RPBE run on Ni3Al4 in C2/m, (001) surface, 18.6 Å film (remark: doubtful: it includes the strain energy of another functional's geometry) finished: γ_surf = 2.02 J/m²
PBEsol run on Mo5As4(110) surface in #87, 13.5-Å-thick slab finished: mean NN distance = 2.508 Å, extent of the slab's atomic coordinates along the surface normal = 11.56 Å, shortest interatomic distance = 2.472 Å
PBE run on WGeSi in #107 finished: DOS within ~0.2 eV of E_F = 0.157 states/eV per atom, average v_F = 4.972 10⁵ m/s
PBE+D3(BJ) run on SnSiO4(010) surface in #65, 6.4-Å-thick slab finished: electron affinity (EA) = 5.77 eV
PBEsol run on HfNi2Si2(100) surface in #139, 7.4-Å-thick slab finished: γ_surf = 2.53 J/m²
PBE run on Al5InGa2P2As6 in Pm finished: effective mass of electrons = 0.09 m₀
PBE run on WSiC2 in P63mc finished: bulk modulus = 221 GPa
r²SCAN run on black As, Ge_{As} defect, 1-in-24 replacement (remark: doubtful: it includes the strain energy of another functional's geometry) finished: energy of substitution = 0.67 eV